Simulation summary

Ti3W [Cmcm], (001) surface, 4.4 Å film; TM; electron work function 4.1 eV
Mn4CuS8 [F-43m, #216]; PET-OMat-S (machine-learned potential) (remark: not the ground state); Hill shear modulus 35.46 GPa; E_Hill 89.40 GPa; elastic tensor component C11 102.5 GPa; elastic tensor component C12 42.07 GPa; elastic tensor component C44 39.49 GPa; ν_VRH 0.260